With r2SCAN meta-GGA, we obtain for tetragonal Nb2W3 [I4/mmm] a density of electronic states at εF of 0.47 per eV per atom. Calculations on orthorhombic Y2AgSi [Amm2] with r2SCAN meta-GGA yield a real part of the dielectric function at 633 nm of -0.35 and an Im(ε) at 633 nm of 18. Calculations on rhombohedral manganese(III) sulfide [R-3] with HSE06 hybrid DFT yield a calculated electronic band gap of 0.00 eV. Calculations on RbBe2NpCl8 [R-3] with HSE06 hybrid DFT yield a calculated electronic band gap of 3.89 eV. With r2SCAN meta-GGA, we obtain for tetragonal SrCa2AlO [P4/mmm] a CIELAB lightness of 67, an a* (CIELAB colour) of -3, a b* value of -2 and a colour coordinate C* (CIELAB) of 4. With HSE06 hybrid DFT, we obtain for tetragonal Ba3HfS5 [I4/mcm] a calculated electronic band gap of 2.43 eV. Calculations on trigonal La6Ge3Se14 [P3] with r2SCAN+rVV10 yield a m* of holes parallel to the (001) plane of 2.7 m_e and an effective hole mass along the crystallographic c axis of 1.3 m_e. With r2SCAN meta-GGA, we obtain for orthorhombic BaSrCuGeSi2 [Fmmm] a formation enthalpy of -0.54 eV per atom.